DFT results

gas-phase proton-transfer reaction Al(OH)Cl2 + H2O → Al(OH)2Cl + HCl; ωB97X-D3(BJ); length of the reacting Al–Cl bond in the first reactant: 2.07 Å; first-reactant Mayer bond order for the Al–Cl bond that undergoes reaction: 1.25; Hirshfeld charge q_Al in reactant 1: 0.61 e; d(H–O) of the reacting bond in the second reactant: 0.96 Å; H–O Mayer bond order in the second reactant (reacting bond): 1.00
product adduct in the gas-phase ligand-exchange reaction of SnHCl<sub>3</sub> with AlH<sub>3</sub> to give SnH<sub>2</sub>Cl<sub>2</sub> and AlH<sub>2</sub>Cl, calculated as a singlet; ωB97X-D3(BJ); Al-Cl internuclear distance for the bond formed in going from reactants to products: 2.18 Å; Mayer bond order of the new Al–Cl bond made by the reaction: 0.87
intermediate minimum on the potential energy surface for the gas-phase ligand exchange MoCl<sub>4</sub> + Al(C<sub>2</sub>H<sub>5</sub>)<sub>3</sub> → Mo(C<sub>2</sub>H<sub>5</sub>)Cl<sub>3</sub> + Al(C<sub>2</sub>H<sub>5</sub>)<sub>2</sub>Cl, on the triplet surface, with both reactant-side and product-side bonds; ωB97X-V; Al-Cl internuclear distance for the bond formed in going from reactants to products: 2.21 Å; Mayer bond order of the new Al–Cl bond made by the reaction: 0.77
activated complex through which GeH<sub>3</sub>Cl and AlH<sub>3</sub> exchange ligands in the gas phase to form GeH<sub>4</sub> and AlH<sub>2</sub>Cl, on the singlet potential energy surface; ωB97X-D3(BJ); r(Al–Cl) for the bond being formed: 2.27 Å; MBO(Al···Cl) for the bond being formed: 0.67